With rev-vdW-DF2, we obtain for the reaction MoO2I2* → MoOI2* + O* on Mo(321) precovered with 7.2 CH3 per nm² (1.11 nm² cell) (remark: the saddle has no imaginary mode on a rigid slab; the layer rearranges into a higher form than its reference, and a lower one may exist; the search may have missed a lower arrangement of the layer) a r(Mo···O) of the scissile bond in the transition structure of 2.79 Å, a transition-state net Bader charge of the adsorbate of -2.14 e and a ZPE difference between transition state and initial state of -0.01 eV.